Compound & Case & Theory & Remark & Average bond length around Al [Å] & Smallest first-neighbour distance around aluminum [Å] & Maximum nearest-neighbour distance of Al [Å] & Al off-centering distance [Å] & Average nearest-neighbor distance of the replaced atom in the undoped crystal [Å] \\
\hline
Al-doped Zn2SnO4 (P4122), 12.5% Al_Zn, 3.1×10²¹ cm⁻³ & supercell with periodic neutral dopants, first shell 6 O, lattice vectors of the undoped host (r2SCAN), local symmetry 2 & r²SCAN & not checked against measurements & 1.955 & 1.918 & 2.026 & 0.06 & 2.123 \\